[DFT (r2SCAN)] Mg2Ag5Sn [P4/mmm], (112) surface (remark: on (112), O next to Mg, H to Ag): Ea(H2O(g) dissociative adsorption, r2SCAN) = 0.35 eV, dissociation barrier of adsorbed H2O (r2SCAN) = 1.03 eV, r2SCAN saddle-point energy for H2O dissociation = 0.35 eV
[DFT (r2SCAN)] orthorhombic La2Ir3Ge5 [#72], (010) surface plane (remark: on (010), with the saddle 0.28 eV below the gas): Ea(H2O(g) dissociative adsorption, r2SCAN) = 0.00 eV
[DFT (r2SCAN)] monoclinic Y2Zr2N3 [#12], (31-1) surface plane (remark: on (31−1), with the saddle 0.61 eV below the gas): Ea(H2O(g) dissociative adsorption, r2SCAN) = 0.00 eV
[DFT (r2SCAN)] monoclinic Hf2TiN2 [#12], (010) surface plane (remark: on (010), with the saddle 0.65 eV below the gas): Ea(H2O(g) dissociative adsorption, r2SCAN) = 0.00 eV
[DFT (r2SCAN)] tetragonal ordered Hf0.5Ti0.5N [#123], (001) surface plane (remark: on the TiN side of (001), with the saddle 0.57 eV below the gas): Ea(H2O(g) dissociative adsorption, r2SCAN) = 0.00 eV
[DFT (r2SCAN)] tetragonal YCoIn5 [#123], (001) surface plane (remark: on the YIn side of (001), with the saddle 0.10 eV below the gas): Ea(H2O(g) dissociative adsorption, r2SCAN) = 0.00 eV
[DFT (r2SCAN)] orthorhombic TiCo2B4 [#71], (112) surface plane (remark: on (112), with the saddle 0.17 eV below the gas): Ea(H2O(g) dissociative adsorption, r2SCAN) = 0.00 eV
[DFT (r2SCAN)] tetragonal Y3MgZn4 [#123], (110) surface plane (remark: on (110), with the saddle 0.77 eV below the gas): Ea(H2O(g) dissociative adsorption, r2SCAN) = 0.00 eV
[DFT (r2SCAN)] CaHf3N4 [P63/mmc], (0001) surface (remark: on (0001), with the saddle 0.30 eV below the gas): Ea(H2O(g) dissociative adsorption, r2SCAN) = 0.00 eV
[DFT (r2SCAN)] hexagonal La5MgIn3 [#193], (10-10) surface plane (remark: on (10−10), with the saddle 0.69 eV below the gas): Ea(H2O(g) dissociative adsorption, r2SCAN) = 0.00 eV
[DFT (r2SCAN)] Hf5GaSn3 [P63/mcm], (10-10) surface (remark: on (10−10), with the saddle 0.41 eV below the gas): Ea(H2O(g) dissociative adsorption, r2SCAN) = 0.00 eV
[DFT (r2SCAN)] ZrCu2Zn [Fm-3m], (110) surface (remark: on (110), with the saddle 0.73 eV below the gas): Ea(H2O(g) dissociative adsorption, r2SCAN) = 0.00 eV
[DFT (r2SCAN)] TiWB [Cmcm], (010) surface (remark: on the Ti side of (010), with the saddle 0.70 eV below the gas): Ea(H2O(g) dissociative adsorption, r2SCAN) = 0.00 eV
[DFT (r2SCAN)] orthorhombic Zr3AlN [#63], (130) surface plane (remark: on (130), with the saddle 0.60 eV below the gas): Ea(H2O(g) dissociative adsorption, r2SCAN) = 0.00 eV
[DFT (r2SCAN)] monoclinic Fe6Ge5 [#12], (021) surface plane (remark: on (021), O next to Fe, H to Ge): Ea(H2O(g) dissociative adsorption, r2SCAN) = 0.71 eV
[DFT (r2SCAN)] rock-salt TiC [Fm-3m], (310) surface (remark: on (310), with the saddle 0.94 eV below the gas): Ea(H2O(g) dissociative adsorption, r2SCAN) = 0.00 eV
[DFT (r2SCAN)] orthorhombic tantalum monoboride [#63], (010) surface plane (remark: on (010), with the saddle 0.99 eV below the gas): Ea(H2O(g) dissociative adsorption, r2SCAN) = 0.00 eV
[DFT (r2SCAN)] tetragonal DyRhGa5 [#123], (112) surface plane (remark: on (112), with the saddle 0.10 eV below the gas): Ea(H2O(g) dissociative adsorption, r2SCAN) = 0.00 eV
[DFT (r2SCAN)] tetragonal Ni5SiB [#125], (101) surface plane (remark: on (101), next to Ni): Ea(H2O(g) dissociative adsorption, r2SCAN) = 0.03 eV, dissociation barrier of adsorbed H2O (r2SCAN) = 0.72 eV, r2SCAN saddle-point energy for H2O dissociation = 0.03 eV, r2SCAN energy of H2O fragments coadsorbed on neighboring sites = -1.44 eV
[DFT (r2SCAN)] orthorhombic Nb3Be3Ga2 [#63], (001) surface plane (remark: on (001), with the saddle 0.66 eV below the gas): Ea(H2O(g) dissociative adsorption, r2SCAN) = 0.00 eV
[DFT (r2SCAN)] cubic ordered Hf0.5Ti0.5W2 [#216], (311) surface plane (remark: on the second side of (311), with the saddle 0.89 eV below the gas): Ea(H2O(g) dissociative adsorption, r2SCAN) = 0.00 eV
[DFT (r2SCAN)] hexagonal AlZr4N3 [#194], (10-10) surface plane (remark: on (10−10), with the saddle 0.53 eV below the gas): Ea(H2O(g) dissociative adsorption, r2SCAN) = 0.00 eV
[DFT (r2SCAN)] monoclinic Mn3CoB4 [#6], (101) surface plane (remark: on the MnB side of (101), O next to Mn, H to B and Mn): Ea(H2O(g) dissociative adsorption, r2SCAN) = 0.09 eV
[DFT (r2SCAN)] cubic Nb3Sb [#223], (211) surface plane (remark: on (211), with the saddle 0.62 eV below the gas): Ea(H2O(g) dissociative adsorption, r2SCAN) = 0.00 eV
[DFT (r2SCAN)] Ti6Sn2As [P-62m], (11-21) surface (remark: on the TiSn side of (11−21), with the saddle 0.81 eV below the gas): Ea(H2O(g) dissociative adsorption, r2SCAN) = 0.00 eV
[DFT (r2SCAN)] B2 ScIr, (110) surface plane (remark: on (110), with the saddle 0.66 eV below the gas): Ea(H2O(g) dissociative adsorption, r2SCAN) = 0.00 eV
[DFT (r2SCAN)] monoclinic Hf2CoIn [#12], (001) surface plane (remark: on the Hf side of (001), with the saddle 0.78 eV below the gas): Ea(H2O(g) dissociative adsorption, r2SCAN) = 0.00 eV
[DFT (r2SCAN)] orthorhombic TiGe [#62], (001) surface plane (remark: on (001), with the saddle 0.29 eV below the gas): Ea(H2O(g) dissociative adsorption, r2SCAN) = 0.00 eV
[the study of a molecule's splitting in DFT (r2SCAN, on a path from the gas that only a learned potential relaxed)] orthorhombic ScHf2Sb [#63], (100) surface plane (remark: on (100)): Ea(H2O(g) dissociative adsorption, r2SCAN) = 0.00 eV
[DFT (r2SCAN)] rhombohedral molybdenum triboride [#166], (01-12) surface plane (remark: on (01−12)): Ea(H2O(g) dissociative adsorption, r2SCAN) = 0.00 eV
[DFT (r2SCAN)] tetragonal Nb3B2 [#127], (201) surface plane (remark: on (201), with the saddle 0.79 eV below the gas): Ea(H2O(g) dissociative adsorption, r2SCAN) = 0.00 eV
[DFT (r2SCAN)] Ti4C3N [Pm-3m], (100) surface (remark: on the Ti2CN side of (100), with the saddle 0.16 eV below the gas): Ea(H2O(g) dissociative adsorption, r2SCAN) = 0.00 eV